DFT results

Crystal; Space group; Functional; Bulk modulus B_0 [GPa]
Zr2CdIn; Cmmm; r2SCAN; 99
Ca8Fe5Al3O20; P1; r²SCAN+U; 144